Simulation summary

compound; symmetry; case; functional; electronic density of states near the Fermi level (within about 0.4 eV) [states/eV per atom]
Ti3CN2; P21/m, #11; Cl_C defect, sublattice concentration 1/4; GGA-PBEsol; 0.373
NbWMo2; P4/mmm; neutral Mo-on-W antisite, 32-atom cell; HSE; 0.398
LaCuO3; R-3c, #167; Sb_Cu defect, sublattice concentration 1/8; mBEEF; 0.265
PdCuZn2; P4/mmm, #123; Ag_Pd defect, sublattice concentration 1/8; LDA; 0.316